First-principles data

Crystal & Symmetry & System & Functional & Remark & Result \\
\hline
MgZnO2 (Pmc21) with Si replacing 12.5% of the Zn atoms, i.e. 2.6×10²¹ Si atoms per cm³ & - & chemically ordered alloy, supercell of neutral dopants, lattice constants from undoped r2SCAN, m dopant site, SOC not included & r2SCAN meta-GGA & not checked against measurements; the host is distorted throughout the cell; one dopant per cell can't show mixed charge states & number of free carriers per dopant in the host's bands 0.00 \\
suspended 5-cation-layer-thick membrane cut parallel to the (011) plane of polar orthorhombic HfO2 (Pmn2_1) & - & indexed on a 3.4 × 5.1 × 3.8 Å cell, at -3% biaxial strain, bare, faces named by its polarization as cut & LDA on r2SCAN+rVV10 geometries & not checked against measurements; the film left that phase as it relaxed, and what it became depends on the search & excess energy per surface area (mean of both faces, relative to the equally strained crystal) 1.074 J/m²; energy relative to the bulk monoclinic (P21/c) phase without strain 412.6 meV per cation; vacuum level at the polarization's positive face minus that at its negative face 0.00 eV \\
Hf interstitial in a-Ni60Nb40 & - & relaxation started from the biggest holes in the network, averaged over sites & RPBE on r2SCAN geometries & the same calculation in r2SCAN missed its lab check; a learned potential made the glass; single hops understate the barrier to diffusion & barrier of the easiest single hop 1.77 eV \\
InGaZnO4:Sn (R3m) at a doping concentration of 7.7×10²⁰ cm⁻³ (6.25% of Zn replaced) & - & crystal with separate Ga and Zn layers, neutral dopants in a periodic supercell, undoped r2SCAN lattice parameters, without SOC & LAK on r2SCAN geometries & not checked against measurements & Fermi level above the conduction band edge (undoped host with as many electrons in jellium) 1.390 eV \\
wurtzite ZnO & P63mc & Sn on Zn's site, net spin 0 μB at charge +2 and 1 μB at charge +1 & r2SCAN meta-GGA & one charge would lose its carrier to a band; depends on the cell's size; from an extrapolated curve; such values missed their lab check & relaxation energy (charge +1, from the geometry of charge +2) 0.27 eV; Huang Rhys factor (charge +1, from the geometry of charge +2) 5.4 \\
dangling bond on an N atom bonded to two Si, near the Si3N4–Si(001) interface & - & 1.6 Å into the amorphous Si3N4 from interface 1, total charge +1, reaction: N-H → bare N + H in a nearby bond & r2SCAN + harmonic transition-state theory & one path at one site in one model; the bonds that change differ from those named; a carrier stays in the bands, so the reacting atoms have another charge; only H's modes are counted; no tunnelling; not checked against measurements & kinetic isotope effect on the forward rate, hydrogen over deuterium (at 125 °C) 5.8; kinetic isotope effect on the forward rate, hydrogen over deuterium (at 400 °C) 2.9 \\
As-substituted Si dangling bond back-bonded to two C and one N near the interface between nitrided SiO2 and 4H-SiC(11-20) & - & Δz = 0.7 Å into 4H-SiC from interface 2 & HSE06 hybrid DFT & one site in one model; shallow levels aren't counted & stable charge across the gap of 4H-SiC 0.00 e \\
hafnium zirconate & Pc, monoclinic & pair made of lanthanum at the hafnium position and the hydrogen interstitial, polar orthorhombic phase, Hf and Zr in alternate (001) planes, charge -1, spin 1/2, about C1 symmetry, nucleus: Zr with 7 O at 2.03 to 2.30 Å, 3.53 Å from the atom with the most spin & r2SCAN on HSE06 geometries & this charge is never the stable one & net spin on the atom (in its Voronoi cell) 0.008 electrons \\
a-In-Ga-O (cation ratio In:Ga = 1:5) & - & O atom (bonded to 3 Ga; 3.24 Å from the defect) at interstitial H (charge +1; as a hydroxyl; nearest metals Ga at 2.4 Å, Ga at 2.6 Å, Ga at 2.7 Å, In at 2.8 Å and In at 2.9 Å) & r2SCAN meta-GGA & not checked against measurements; a learned potential made the glass; without the cell's charged background, about 0.2 eV higher per unit of positive charge; with the core hole its sign may differ & initial-state O 1s binding-energy shift (relative to its element's mean in the defect-free film) -0.39 eV; initial-state O 1s binding-energy shift (relative to the same atom without the defect) -0.23 eV \\
wurtzite GaN & P63mc & Be on Ga's site next to Mn on Ga's site, charge +1, Cs symmetry, local vibrational mode: the 2nd highest of 3 found about its light atoms, in a phonon gap & r2SCAN meta-GGA & - & share of the mode's kinetic energy (on the defect's Be) 0.25; share of the mode's kinetic energy (on an N 1.74 Å from the defect's Be, the higher in share of 2 such) 0.24; share of the mode's kinetic energy (on an N 1.75 Å from the defect's Be) 0.24; share of the mode's kinetic energy (on a nearby N) 0.03; share of the mode's kinetic energy (on an N 1.74 Å from the defect's Be, the lower in share of 2 such) 0.02; angle of the motion from the c axis (for the defect's Be) 90 degrees \\
fully CH3-functionalized Si(111), one CH3 per top-layer atom & - & surface C atom (bonded to 3 H, and to N of the adsorbate; 2.3 Å above the adsorbate-free surface's top heavy atom) beside reacted N2O (turned into CH3N2O (with CH3 from the slab, on Si)), adsorbed at an areal density of 0.87/nm² & HSE06 ΔSCF on r2SCAN+rVV10 geometries & other products may be lower & core-level C 1s binding energy (from the vacuum level of the adsorbate-free surface, calibrated to one measured line) 290.32 eV \\
aqueous cleavage of the Si-O bond of Si(OH)3-OPO(OH)2 (a cluster model of phosphosilicate glass) by HF with H3PO4 & - & reactants plus 3 explicit H2O, preformed etchant complex conc. 1 M, associative mechanism & ωB97M-V/SMD//B3LYP-D4 & this method missed its lab check & Gibbs energy of the reactant complex relative to the separated reactants (25 °C) -5.4 kJ/mol; Gibbs energy of the first transition state relative to the separated reactants (Si-F forms and 2 H transfers, 25 °C) 38.1 kJ/mol; Gibbs energy of the intermediate relative to the separated reactants (adduct, 25 °C) -7.0 kJ/mol; Gibbs energy of the second transition state relative to the separated reactants (Si-O breaks, 25 °C) -2.5 kJ/mol; Gibbs energy of the product complex relative to the separated reactants (25 °C) -25.2 kJ/mol \\